* Si0.5Ge0.5(100)-(2×1), with one Cl on each dimer atom versus amorphous SiO2 with 4.1 OH per nm², initial uptake of Si3H8 with no inhibitor, precursor at 10 Pa: transition-state theory on rev-vdW-DF2//r2SCAN+rVV10 (no better than guessing on published processes) (remark: this method missed its lab check on sticking probabilities; first steps on ideal surfaces, not a film's selectivity; one patch of a glass that a learned potential made; the limits are for a further step that takes 1 s or no time; the slab has a lower form; this approach missed its lab check on selectivity; uptake on Cl-terminated SiGe may be too low) lower limit of log10 of the uptake rate on Cl-terminated SiGe over that on SiO2 (400 °C) -4.5, lower limit of log10 of the uptake rate on Cl-terminated SiGe over that on SiO2 (500 °C) -3.9, lower limit of log10 of the uptake rate on Cl-terminated SiGe over that on SiO2 (600 °C) -3.5, upper limit of log10 of the uptake rate on Cl-terminated SiGe over that on SiO2 (400 °C) -1.7, upper limit of log10 of the uptake rate on Cl-terminated SiGe over that on SiO2 (500 °C) -1.5, upper limit of log10 of the uptake rate on Cl-terminated SiGe over that on SiO2 (600 °C) -1.3